DFT results

We ran HSE on a neutral Ge vacancy (site 1 of 2) in Y2Ge in P31m (27-atom cell, Y-rich) (remark: doubtful: it includes the strain energy of another functional's geometry) and found that its defect formation enthalpy ΔHf is 1.40 eV.
When a neutral Te-on-Se antisite (site 2 of 4) in a sheet of Hf2PtSe4Te2 (27 atoms/cell) is calculated with GGA-PBEsol, the IP is 4.59 eV.